RPBE predicts that an isolated Cr adatom at the A step of stepped Cu(111) (square microfacet) has a step-foot site energy referenced to the terrace of -0.514 eV. r2SCAN+rVV10 predicts that a single Ta adatom at a triangular-microfacet step edge (B step) on the (111) face of Al (remark: the adatom is metastable, as it's lower once it enters or rearranges the surface; the adatom is partly embedded, or the surface buckles under it) has a step-foot site energy referenced to the terrace of -1.712 eV. RPBE gives a single Ni adatom at a close-packed step of Nb(110) (remark: the slab's magnetism may be an artefact) a step-foot site energy referenced to the terrace of -0.445 eV. DFT (PBEsol) predicts that a single W adatom at a triangular-microfacet step edge (B step) on the (0001) face of Ru (remark: the adatom is metastable, as it's lower once it enters or rearranges the surface) has a step-foot site energy referenced to the terrace of -0.841 eV.